Computed values

## cubic Al₁₂RhSc₄ in Im3̄m
r2SCAN results
absorption of a small sphere in water (400 to 700 nm): 13 μm²/μm³
absorption of a small sphere in water (700 to 1350 nm): 4.6 μm²/μm³